RPBE on r2SCAN geometries predicts that a rhenium-on-silicon substitution in MoSi2 (I4/mmm) (chemical-potential range limited by precipitation of the pure elements or by vacancies forming spontaneously, without other compounds as competing phases) (remark: not checked against measurements; may not be converged with the cell's size) has a dissolution energy of Re from bulk Re (Mo-rich) of 3.18 eV and a dissolution energy of Re from bulk Re (Si-rich) of 3.87 eV.